Computed values

HSE06 run on near-interface O vacancy in SiO2/Si3N4, at a depth of 2.7 Å in amorphous SiO2 from interface 1, 2-fold coordinated by Si (remark: one site in one model; this method missed its lab check) finished: defect level (+1/0) above EV of a-SiO2 = 3.51 eV, CTL (+1/0) depth below the a-SiO2 CBM = 3.96 eV, defect level (0/-1) above EV of a-Si3N4 = 3.75 eV, CTL (0/-1) depth below the a-Si3N4 CBM = 0.69 eV, defect level (0/-1) above EV of a-SiO2 = 6.16 eV, CTL (0/-1) depth below the a-SiO2 CBM = 1.31 eV
r²SCAN+rVV10//rev-vdW-DF2 run on the reaction RuCl2* + H* → RuCl* + HCl* on Ru(0001) (remark: this method puts whole depositions too far uphill) finished: ΔEr (each adsorbed species calculated separately) = 1.89 eV
LAK on r²SCAN geometries run on amorphous InGaZnO4 with a low mass density of 5.53 g cm⁻³, Ga atom (neighbours O at 1.83, 1.92 and 1.92 Å; H at 1.53 Å; nearest metal Ga at 2.73 Å; 1.53 Å from the defect) at interstitial H (charge -1; as H on metal; nearest metals Ga at 1.5 Å, Ga at 2.5 Å, Zn at 2.8 Å, Ga at 3.3 Å and Ga at 3.4 Å) (remark: such values missed their lab check; a learned potential made the glass; usually not the lowest form at this charge; includes a lasting rearrangement of the glass) finished: quadrupole interaction constant C_Q of the ⁷¹Ga nucleus = 29.5 MHz, EFG asymmetry parameter η = 0.86
RPBE + dilute-defect thermodynamics run on CuAl [C2/m], 0.2 at.% excess Al, cell with β = 125° (remark: the same calculation in r2SCAN missed its lab check on diffusion in compounds; a lower path may exist) finished: apparent c-axis diffusion activation energy at 300 °C, Al antisite–vacancy complex mechanism, formation plus migration = 1.16 eV, apparent c-axis diffusion activation energy at 300 °C, Cu antisite–vacancy complex mechanism, formation plus migration = 3.18 eV
r²SCAN molecular dynamics run on Si [Fd-3m, cubic], Si primary knock-on atom (PKA), E_PKA = 15.7 eV, single run, coordination 4 Si, 144-atom box, 0 K, recoil angle ≈3° to [211] and 22° to a PKA-to-neighbor bond vector, impact parameter b = 0.9 Å for Si 2.2 Å ahead finished: potential energy relative to the perfect crystal at 37.19 fs = 8.75 eV, potential energy relative to the perfect crystal at 55.62 fs = 11.47 eV, potential energy relative to the perfect crystal at 83.08 fs = 13.24 eV
r²SCAN+rVV10 run on polar Pca2₁ ZrO2 containing Sr on 3.12% of cation sites together with compensating O-site vacancies on 1.56% of O sites, Zr31SrO63 SQS (one configuration), (001) film strained biaxially by +2%, collective polarization reversal with role reversal of polar and spacer layers (remark: not checked against measurements; the path passes a structure below both polar states) finished: polarisation switching barrier = 20.8 meV per formula unit
transition-state theory on optB88-vdW//r²SCAN+rVV10 run on amorphous Si3N4 surface with 4.3 NH2 nm⁻² and 4.3 NH nm⁻², tetrakis(dimethylamido)hafnium adsorbed on a full inhibitor layer of acetic acid (bound by AcOH + NH2* → C2H3O2* + NH3; 4.3 per nm²), less one molecule per cell,, 1.16 nm² supercell, gas pressure 10 Pa (remark: not checked against measurements; one patch of a glass that a learned potential made; the slab has a lower form; with estimated vibrations) finished: log10 of the equilibrium fractional coverage by the intact molecule at 250 °C, ignoring reactions = -5.7
PBE0-D3(BJ)//ωB97X-D3(BJ) run on gaseous COBr, name: bromooxocarbon finished: adiabatic ionization energy (AIE) = 8.36 eV
r2SCAN run on amorphous In-Ga-Zn oxide (In:Ga:Zn = 1:1:2), O atom (bonded to 1 In, 1 Ga and 2 Zn at 1.89 to 2.15 Å), defect-free, quenched sample 5 (remark: such values missed their lab check; a learned potential made the glass) finished: nuclear quadrupole coupling constant C_Q of ¹⁷O = -3.03 MHz, EFG asymmetry parameter η = 0.46
RPBE + transition-state theory with r²SCAN vibrations run on Rh2Si [Pnma, orthorhombic], 0.2 at.% Si-rich (remark: the same calculation in r2SCAN missed its lab check on diffusion in compounds; a lower path may exist) finished: activation energy for net-transport (not tracer) diffusion of Si along the a axis at 300 °C = 1.42 eV, base-10 logarithm of the net-transport diffusion coefficient of silicon along [100], as distinct from its tracer value, in cm²/s at 100 °C = -24.5, base-10 logarithm of the net-transport diffusion coefficient of silicon along [100], as distinct from its tracer value, in cm²/s at 300 °C = -17.8, base-10 logarithm of the net-transport diffusion coefficient of silicon along [100], as distinct from its tracer value, in cm²/s at 400 °C = -15.9
scalar-relativistic MP2 run on N–K pair (neutral atoms, isolated), lowest state identified, atoms colliding head-on, vs. initial relative kinetic energy (remark: not checked against measurements) finished: turning-point distance for a collision energy of 1 eV = 1.801 Å, turning-point distance for a collision energy of 3 eV = 1.548 Å, turning-point distance for a collision energy of 10 eV = 1.190 Å, turning-point distance for a collision energy of 30 eV = 0.961 Å, turning-point distance for a collision energy of 100 eV = 0.742 Å, turning-point distance for a collision energy of 300 eV = 0.542 Å
detailed balance with unit sticking on RPBE//rev-vdW-DF2 run on SiH2Br2 adsorbed on Si-terminated HfSi(210) (axes b < c < a) (remark: the same calculation in rev-vdW-DF2 missed its lab check on binding energies; some starts fell apart, so it may be short-lived) finished: log10 k_des (s⁻¹) at 200 °C = 8.0, log10 k_des (s⁻¹) at 300 °C = 9.5, log10 k_des (s⁻¹) at 400 °C = 10.5
r²SCAN-D4//ωB97X-D3(BJ) run on gas-phase dissociative electron attachment e⁻ + Ir(acac)(C2H4) → Ir(acac)⁻ + C2H4, acac: acetylacetonato (remark: not checked against measurements; a ground state's spin is unsure) finished: thermochemical onset at 0 K = 1.87 eV
PBE0-D3(BJ)//ωB97X-D3(BJ) run on gas-phase ion-pair formation e⁻ + TeMe(SH) → Te(SH)⁻ + CH3⁺ + e⁻ (remark: not checked against measurements) finished: thermochemical onset at 0 K = 10.19 eV
r2SCAN run on Mn solute at the Σ9(114)[1-10] STGB in fcc Rh, substitutional at a Rh site 1.1 Å from the GB plane, one solute per 1.23 nm² (remark: this method missed its lab check) finished: energy change on moving the solute from a substitutional site in bulk Rh to the segregation site = -0.17 eV
RPBE run on Σ3 (111) symmetric tilt grain boundary about the [1-10] axis in CsCl-type RuAl, with S substituting for Al, 1.62 solute atoms/nm² (remark: not checked against measurements) finished: lowest segregation energy relative to the same kind of site in bulk RuAl (negative if bound) = -0.50 eV
HSE06 run on zinc-blende GaAs [F-43m], interstitial H, with the pure elements as reservoirs (remark: not checked against measurements) finished: defect formation energy at mid-gap = 1.43 eV, stable charge state q at midgap EF = 1 e, E_f(q = +1, EF = E_VBM) = 0.75 eV, E_f(q = -1, EF = E_VBM) = 2.56 eV
r2SCAN run on RhSi [P213, cubic], missing silicon atom finished: Ω_rel (supercell size: 128 sites) = -2.1 Å^3
RPBE on r²SCAN+rVV10 geometries run on lone rhenium (Re) atom on free-standing monolayer h-BN with a six-atom vacancy (one ring) singly H-terminated at each of 6 rim atoms (remark: the same calculation in r2SCAN+rVV10 missed its lab check; the path didn't fully converge) finished: energy at the through-sheet saddle point with respect to an adatom on the defect-free sheet = 0.29 eV
ωB97M-V/SMD//B3LYP-D4 run on the aqueous cleavage of the Si-Ge bond of SiH(GeH3)2-GeH3 (a cluster model of SiGe) by HF2⁻, 3 further explicit waters, etchant at 1 mol/L, associative path (remark: this method missed its lab check) finished: electronic energy of the pre-reaction complex with respect to the separated reactants = -25.0 kJ mol⁻¹, electronic energy of the first saddle point (Si–F bond making with 2 H transfers) relative to the separated-reactant asymptote = 14.2 kJ mol⁻¹, electronic energy of the first intermediate (adduct) relative to the separated reactants = 0.6 kJ mol⁻¹, Eel(INT2, bond cleaved, new group on the center) − Eel(separated reactants) = 30.1 kJ mol⁻¹, electronic energy of the third transition state relative to the separated reactants (Si-F forms and H transfer) = 35.7 kJ/mol, electronic energy of the third intermediate relative to the separated reactants (with the bond broken and a new group on the center) = 25.0 kJ/mol
PBEsol on rescaled r²SCAN geometries run on MoSi2 [I4/mmm, tetragonal], freestanding 1.81-nm-thick (110)-oriented thin film, 8 layers of atoms, upper face decorated with ordered oxygen adatoms at an areal density of 5.6 nm⁻² finished: DOS at EF per conductor atom = 0.280 states/(eV atom)
r2SCAN run on GaN, missing nitrogen atom adjacent to an interstitial hydrogen atom, charge state 0 (remark: the vacancy's electrons may be shared out unevenly) finished: q_Bader(Ga) averaged over 2 atoms 1.8 Å from the defect center = 1.51 e, q_Bader(Ga) averaged over 2 atoms 2.2 Å from the defect center = 1.08 e, q_Bader(N) averaged over 4 atoms 2.9 Å from the defect center = -1.60 e, atoms-in-molecules (AIM) charge of one gallium atom 2.9 Å from the defect's center = 1.62 e, atoms-in-molecules (AIM) charge of one nitrogen atom 3.1 Å from the defect's center = -1.59 e, q_Bader(N) averaged over 2 atoms 3.2 Å from the defect center = -1.60 e
ωB97M-V//r²SCAN+rVV10 run on amorphous Al2O3 with 7.2 OH per nm², reaction O-H* + SiH3Cl → O-SiH2Cl* + H2, 1.11 nm² cell (remark: r2SCAN+rVV10 missed its lab check on barriers; a higher saddle may lie on the way; one patch of a glass that a learned potential made; other bonds change too; the slab has a lower form) finished: apparent activation energy relative to the separated reactants = 0.23 eV
LAK on r²SCAN geometries run on amorphous multicomponent oxide with In, Ga and Zn cations in a mole ratio of 2:1:1, In atom (bonded to 5 O; 2.59 Å from the defect) at interstitial H (charge +1; as a hydroxyl; nearest metals Zn at 2.6 Å, In at 2.6 Å, In at 2.6 Å, Zn at 3.0 Å and Ga at 3.0 Å) (remark: such values missed their lab check, which had only other elements; a learned potential made the glass; the sign means little, as η is near 1) finished: ¹¹⁵In quadrupole coupling C_Q (eQV_zz/h) = -128 MHz
optB88-vdW//rev-vdW-DF2 run on Mo(N(CH3)2)4 adsorbed on Mo(110) precovered with 4.6 H per nm², 1.75 nm² surface supercell (remark: the same calculation in rev-vdW-DF2 missed its lab check on clean surfaces) finished: energy of adsorption (negative = exothermic) = -3.80 eV
ωB97M-V//ωB97X-D3(BJ) run on gaseous Rh(NH3)⁺, triplet, cation of: amminerhodium (remark: the singlet is spin-contaminated, so the true gap is probably about twice this) finished: S–T gap E_singlet − E_triplet (without ZPVE) = 0.27 eV
r²SCAN+rVV10 run on Pd on Ag(100) in pseudomorphic registry, 2 atomic layers thick finished: work function Φ = 5.12 eV, shortest interfacial bond length to substrate Ag = 2.79 Å, Bader partial charge per atom in the first layer = -0.05 e, absolute Hirshfeld spin moment per atom of the top layer = 0.20 μ_B, d-band centre of the outermost atomic layer, referenced to the Fermi energy = -1.53 eV
r²SCAN on HSE06 geometries run on 4H-SiC [P63mc], Fe on Si's site, 4H polytype, charge +2, spin 1, on the hexagonal site of Si, about C3v symmetry, nucleus: C with 1 Fe at 1.91 Å and 3 Si at 1.92 to 1.93 Å, 1.91 Å from the atom with the most spin (remark: may be spin-contaminated; in a test radical the isotropic part was over 25% off the all-electron value) finished: A_iso(¹³C) = -7.76 MHz, dipolar ¹³C hyperfine coupling constant T (A∥ = a_iso + 2T) = -3.60 MHz
LDA run on polar Pca2₁ HfO2 containing Sr on 3.12% of cation sites together with compensating O-site vacancies on 1.56% of O sites, (001) film biaxially strained by +1%, one Hf31SrO63 SQS, P reversal in 32 f.u., lowest path found, path unconstrained (remark: not checked against measurements) finished: polarisation switching barrier = 33.7 meV per formula unit
r2SCAN run on amorphous multicomponent oxide with In, Ga and Zn cations in a mole ratio of 5:1:6, Zn atom (neighbours O at 1.94, 1.95 and 2.06 Å; nearest metal Zn at 2.85 Å; 1.8 Å from the defect) at an O vacancy (charge +1; the missing O was bonded to 1 In, 1 Ga and 2 Zn; nearest metals Ga at 1.7 Å, Zn at 1.8 Å, Zn at 2.0 Å, In at 2.6 Å and Zn at 3.3 Å) (remark: not checked against measurements; a learned potential made the glass; the isotropic part lacks core polarization; this form is never the stable one in HSE06) finished: zinc-67 isotropic hyperfine constant = 111 MHz, principal ⁶⁷Zn hyperfine coupling constant of smallest magnitude = 102 MHz, principal ⁶⁷Zn HFCC (middle in magnitude) = 105 MHz, largest-magnitude principal component of the zinc-67 hyperfine interaction = 126 MHz
rev-vdW-DF2 run on (110) face of bare tungsten, ordered monolayer of the carboxylic acid C11H5F17O2 (R-COOH → RCOO* + ½ H2, R = 1H,1H,2H,2H-perfluorodecyl) (remark: not checked against measurements; a small difference, which magnifies errors) finished: differential reaction energy per molecule from 2.36 to 2.83 molecules/nm² (negative = favorable) = -2.6 eV
transition-state theory on rev-vdW-DF2//r²SCAN+rVV10 run on model SiOCH: methylated a-SiO2, 2.8 Si-CH3 nm⁻², 1.4 OH nm⁻², reaction O-H* + Hf(NO3)4 → O-Hf(NO3)3* + HNO3, 1.45 nm² supercell, gas pressure 10 Pa (remark: this method missed its lab check on sticking probabilities; one patch of a glass that a learned potential made; the saddle covers only an earlier part of the step; the slab may have a lower form) finished: Arrhenius activation energy Ea with the adsorbed state as initial state, T = 250 °C = 0.38 eV, lg(k/s⁻¹) for the reaction starting from the adsorbed state, 250 °C = 9.0, decadic logarithm of the reaction probability per incident molecule at 250 °C = -3.5